First-principles data

r2SCAN meta-GGA predicts that amorphous HfO2 covered by Ir3Si (remark: a learned potential made the glass) has a Φm of the separated electrode of 4.99 eV and an unrelaxed W_sep of 1.86 J/m².
r2SCAN with HSE06 band edges gives the W/InGaAs2(110) metal-semiconductor junction (remark: this method failed a lab check: a barrier's change between two contacts on one III–V crystal; this method failed a lab check: a barrier's change between two nitrides or other such compounds on Si or Ge) an n-type Schottky barrier of -0.205 eV and a p-type Schottky barrier of 0.724 eV.